Calculated properties

Q: What does DFT (PBEsol) give for Si substituting for Ti at the asymmetric 82° grain boundary (-1 3 -2)/(-1 0 1) in C54 TiSi2 (lowest arrangement found, 9.93 antisite atoms per nm², with a the shortest axis and c the longest) (remark: not checked against measurements; a lower structure may exist)?
A: The average segregation energy per antisite atom relative to a substitutional site in bulk TiSi₂ (negative if bound) is -1.51 eV.

Q: What does HSE06 + transition-state theory with a kT/h prefactor give for an N dangling bond (backed by two Si) near the interface of nitrided SiO2 on Si0.75Ge0.25(110) strained to Si (0.3 Å into the amorphous SiO2 from interface 2, total charge +1, reaction: N-H + H in a bond of the channel → bare N + H2) (remark: one path at one site in one model; a route with other bond changes is lower; not checked against measurements)?
A: The log10(kf/s⁻¹) with zero-point energy correction at 125 °C is -15.8 and the log10(kf/s⁻¹) with zero-point energy correction at 400 °C is -3.8.